DFT results

transition-state theory on optB88-vdW//r²SCAN+rVV10 predicts that the reaction OH* + benzotriazole → C6H4N3* + H2O on methylated amorphous SiO2 (a model of SiOCH), with 2.8 Si-CH3 and 1.4 OH per nm² (1.45 nm² cell, gas at 10 Pa) (remark: r2SCAN+rVV10 missed its lab check on sticking probabilities; one patch of a glass that a learned potential made; the slab may have a lower form) has a log10 of the site-normalised net rate (s⁻¹) at 150 °C, parallel reactions not considered of -7.1, a log10 of the site-normalised net rate (s⁻¹) at 250 °C, parallel reactions not considered of -6.1, a log10 of the site-normalised net rate (s⁻¹) at 350 °C, parallel reactions not considered of -5.5 and a log10 of the site-normalised net rate (s⁻¹) at 450 °C, parallel reactions not considered of -5.0.
CCSD(T)//ωB97X-D3(BJ) predicts that the reaction Si2F6(g) + e⁻ → SiF3SiF2(g) + F⁻(g) (parent molecule: hexafluorodisilane) (remark: not checked against measurements) has a thermochemical onset at 0 K of 3.56 eV.